DFT results

formula & symmetry & case & theory & remark & maximum zone-center phonon frequency (no LO-TO splitting) [cm^-1] \\
\hline
LiH$_4$WNS$_4$ & I-4, no. 82 & - & rVV10 & without LO-TO splitting & 3246 \\
ZrIrCoAl & F-43m, no. 216 & - & HSE06 hybrid DFT & without LO-TO splitting & 280 \\
Na$_2$CuAsSe$_4$ & I-42m, no. 121 & on the lattice of Na2CuAsS4 & DFT (PBEsol) & without LO-TO splitting & 310 \\
NiCu$_4$ & I4/m, no. 87 & - & PET-OMat-S (machine-learned potential) & without LO-TO splitting & 238 \\
Ga$_2$Se$_2$Te & R-3m, no. 166 & +1% biaxial strain in the (0001) plane & r2SCAN+rVV10 & without LO-TO splitting & 231 \\
Ir$_2$Te & P6$_3$/mmc, no. 194 & - & HISS & without LO-TO splitting & 193 \\
Na$_2$SnGeBr$_6$ & R3, no. 146 & - & HSE06 hybrid DFT & doubtful: the cell's symmetry or starting geometry may have kept it from a lower structure; without LO-TO splitting & 162 \\
ScBiSb$_2$Se$_2$Te$_4$ & Pm, no. 6 & +1.5% biaxial strain in the (010) plane & PET-MAD-S 1.6+D3(BJ) (machine-learned potential) & without LO-TO splitting & 227 \\